DFT results

formula	symmetry	theory	remark	DFT (RPBE) adsorption energy for C* [eV]
Ag<sub>2</sub>HgSiTe<sub>4</sub> (001)	I-42m, #121	RPBE	relaxed again to a volume 10% larger than its try's	4.52
Ca<sub>2</sub>Ni<sub>6</sub>P<sub>3</sub> (10-10)	P-62m, #189	RPBE	-	2.31
Nd<sub>2</sub>SSi (001)	I4<sub>1</sub>/amd, #141	RPBE	-	4.03
ordered In<sub>0.875</sub>Al<sub>0.125</sub>Sb (110)	F-43m, #216	RPBE	relaxed again to a volume 9% larger than its try's	4.22